First-principles data

Formula, Symmetry, Case, Functional, Remark, Result
Ti on Si's site near the interface of SiO2 on the polar faces of 4H-SiC, -, "1.3 Å into the 4H-SiC from interface 2, the C face, (000-1), of 4H-SiC against SiO2, at a site bonded to 4 C", r2SCAN, one site in one model; includes a wider rearrangement of the stack, effective correlation energy U for defect charge q = +1 1.06 eV
a single Ru adatom on two layers of pseudomorphic Mo on Ru(0001), -, -, transition-state theory on RPBE, "not checked against measurements; the search for paths was incomplete; a lower route may have been missed; the adatom is partly embedded, or the surface buckles under it; the added element's arrangement is assumed; the prefactor is assumed, and may be tenfold off", hopping rate per path in the second easiest direction at 25 °C 1.7e+06 s⁻¹; hopping rate per path in the second easiest direction at 100 °C 4.5e+07 s⁻¹; hopping rate per path in the second easiest direction at 250 °C 2e+09 s⁻¹; hopping rate per path in the second easiest direction at 400 °C 1.7e+10 s⁻¹
alpha-As2Se3, -, "substitutional iodine impurity at the selenium site (I_Se), occupying the 4e lattice site, which has 2 arsenic nearest neighbours at 2.43 Å on average, grown to best favour this defect, with iodine and selenium chemical potentials of -1.06 eV and -0.23 eV measured from their elemental values", r2SCAN+rVV10 with HSE06 band edges, not checked against measurements, ΔE_f(q = +1) with the Fermi energy at the VBM 0.68 eV; ΔE_f(q = 0) with the Fermi energy at the VBM 1.77 eV; midgap formation energy 1.68 eV
amorphous Ga-Zn oxide (Ga:Zn = 1:1), -, "H atom (neighbours Ga at 1.57 Å (which has 3 O), Ga at 1.85 Å (3 O); nearest O at 2.51 and 2.72 Å; H at 2.08 Å) at an O vacancy holding two H (charge 0; as two H on metals; the missing O was bonded to 2 Ga and 1 Zn; nearest metals Ga at 1.7 Å, Ga at 2.0 Å, Zn at 2.4 Å, Zn at 3.0 Å and Zn at 3.3 Å)", LAK on r2SCAN geometries, "such values missed their lab check, which had only other elements; a learned potential made the glass", C_Q(²H) 0.105 MHz; η (EFG) 0.06
1T-HfS2, P-3m1, "Sr on Hf's site, in the growth that favours it most, with chemical potentials relative to the elements of -5 eV for Sr and -5.1 eV for Hf", r2SCAN+rVV10 with HSE06 band edges, not checked against measurements, ΔE_f(q = +2) with the Fermi energy at the VBM 2.04 eV; ΔE_f(q = 0) with the Fermi energy at the VBM 3.08 eV; ΔE_f(q = -2) with the Fermi energy at the VBM 4.61 eV; midgap formation energy 2.75 eV
amorphous Ga-Zn oxide (Ga:Zn = 2:1), -, "O atom (bonded to 2 Ga and 1 Zn; 2.76 Å from the defect) (the lower in coupling of 2 such) at an O vacancy with one H 3.6 Å away (charge -1; as H on metal; the missing O was bonded to 2 Ga and 1 Zn; the metals nearest to the vacant site are Ga at 1.5 Å, Ga at 1.6 Å, Zn at 2.1 Å, Ga at 3.2 Å and Ga at 3.2 Å)", HSE06 on r2SCAN geometries, such values missed their lab check; a learned potential made the glass; metals trap two of the electrons; includes a lasting rearrangement of the glass, ¹⁷O QCC (C_Q) 5.39 MHz
free-standing α-PbO2-type (Pbcn) GeO2(110) slab with 2 cation layers, -, "clean slab, indexed to a 4.3 × 5.3 × 4.8 Å bulk cell", one-shot HSE06 on r2SCAN+rVV10 orbitals and geometries, this method missed its lab check; the k-mesh can miss a band edge, bulk-referenced ionization potential (average of the two surfaces) 9.14 eV
"hydroxylated anatase TiO2(001), with 4.7 terminal OH per nm²", -, "surface O atom (bonded to H and 2 Ti; 1.1 Å below the adsorbate-free surface's top heavy atom) beside the adsorbed product of the step O-H* + TiCl4 → O-TiCl3* + HCl, coverage 0.78 per nm²", PBEsol ΔSCF on r2SCAN+rVV10 geometries, "its lab check passed, but had no case like this; the real surface's full reconstruction is left out; the product may have lower forms", "E_B(O 1s) (adsorbate-free surface E_vac = 0, calibrated to one experimental line) 536.89 eV; binding energy offset of the oxygen 1s photoemission peak from the substrate's own peak 1.20 eV"
monoclinic ZrO2, P21/c, "Ge on Zr's site next to Si on Zr's site, charge -1, spin 1/2, about C1 symmetry, nucleus: O with 3 Zr at 2.15 to 2.29 Å and 1 Ge at 2.36 Å, 2.36 Å from the atom with the most spin", HSE06, this charge is never the stable one, l = 1 component of the spin population in the atom's PAW sphere 0.071 electrons
Ir(Me-amd) adsorbed on Si-terminated IrSi(011) (axes b < a < c) precovered with 15.3 Si per nm², -, "1.57 nm² cell, Me-amd: N,N'-dimethylacetamidinate", rev-vdW-DF2, "this method missed its lab check on clean surfaces; the surface itself rearranges; the layer rearranges into a higher form than its reference, and a lower one may exist; the layer is metastable", "formation energy taking Ir(s), CH4(g), NH3(g) and H2(g) as the reference states 1.80 eV; adsorption energy difference from the bare surface (positive if weaker) -1.49 eV"
c-Si, -, "gold-sulfur pair (Au_Si–S_Si), charge +1, spin 1, about C3v symmetry, nucleus: Si with 4 Si at 2.35 to 2.36 Å, 7.7 Å from the atom with the most spin, mean of 6 alike", PBEsol on HSE06 geometries, the ground state is unsure; the isotropic part lacks core polarization, A_iso(²⁹Si) -3.53 MHz; anisotropic ²⁹Si hyperfine constant b (A∥ = a + 2b) -1.19 MHz
ordered Hf0.5Zr0.5O2, Pc, "substitutional aluminum impurity at the hafnium site (Al_Hf), total magnetic moment 2 μB for q = +1 and 1 μB for q = 0", r2SCAN, the same atoms are lower as another defect; one charge would lose its carrier to a band; from an extrapolated curve; such values missed their lab check, "reorganization energy in charge state +1, from the optimized geometry of charge state 0 0.79 eV; Huang–Rhys factor in charge state +1, starting from the geometry of charge state 0 29"